Calculated properties

| compound | symmetry | system | method | remark | result | measured |
|---|---|---|---|---|---|---|
| rock-salt MgO | - | under biaxial strain of -2.4% in the (111) plane | PBE | - | static permittivity 9.5 | unstrained MgO (Fm-3m): static permittivity = 9.8 (at 10 GHz) |
| WMo3S4Se4 | Cm | +3% uniaxial strain along [001] | GFN1-xTB (tight binding) | - | hole mass (harmonic mean over directions) 2.052 m_e | - |
| WMgSr2O6 | #124 | - | r2SCAN | - | calculated band gap 1.86 eV | WMgSr2O6 (phase not stated): optical gap = 3.6 eV (absorption onset, approximate) |
| AuC6 | P6/mmm | at 3 GPa | PBEsol | - | lattice constant a 4.255 Å; lattice constant c 4.994 Å; density 5.705 g/cm³; mean distance to the nearest neighbour 1.620 Å; shortest distance from C to its first shell of neighbours 1.411 Å; longest distance from C to its first shell of neighbours 1.422 Å | - |
| VMoN2 | #187 | at the lattice parameters of MoNbN2 | AM05 | - | density of states within about 0.2 eV of the Fermi level 0.470 states/eV per atom; mean Fermi velocity 3.235 10⁵ m/s | - |
| pre-perovskite TiPbO3 | #87 | -2.25% biaxial strain in (110), no Poisson relaxation | PBE | - | energy relative to the unstrained cell 9.465 meV/atom; mean in-plane stress, positive in tension -4.708 GPa | - |
| PbSn3Ga4 | #121 | - | PBEsol | - | lattice constant a 7.762 Å; lattice constant c 6.162 Å; density 7.535 g/cm³; mean distance to the nearest neighbour 2.828 Å; shortest distance from Sn to its first shell of neighbours 2.803 Å; longest distance from Sn to its first shell of neighbours 3.081 Å | - |
| Sn2FeNiSm | #119 | - | PBEsol | - | density of states within about 0.2 eV of the Fermi level 2.593 states/eV per atom; spin polarisation near the Fermi level 60.89 %; largest spin moment on one atom 5.436 μB | - |
| ZnTeMoO6 | - | nanosheet | PBEsol | doubtful | hole mass (harmonic mean over directions) 3.917 m_e | - |
| CrTi2ZrC4 | #12 | - | PET-OMat-S (machine-learned potential) | without LO-TO splitting | top optical phonon 707 cm-1 | - |
| Au2Ni5 | #12 | under biaxial strain of -3% in the (001) plane | MACE-MPA-0 (machine-learned potential) | - | volume 12.6 Å³/atom | - |
| V2HgP4O14 | #2 | under biaxial strain of -3% in the (010) plane | r2SCAN | - | longest distance from V to its first shell of neighbours 2.049 Å | - |
| MnTl2Cs2O4 | #11 | - | r2SCAN | - | largest spin moment on one atom 2.700 μB | - |
| Ti3ZrO8 | #10 | under biaxial strain of -2% in the (010) plane | GFN1-xTB (tight binding) | - | energy relative to the unstrained cell 7.736 meV/atom; mean in-plane stress, positive in tension -6.469 GPa | - |
| SnMgSiO5 | #38 | [001] axis strained uniaxially by +0.8% | PET-MAD-S 1.6 (machine-learned potential) | - | volume 11.2 Å³/atom | - |
| HfZr4N5 | C2/m | - | SevenNet-l3i5 (machine-learned potential) | - | volume 12.2 Å³/atom | - |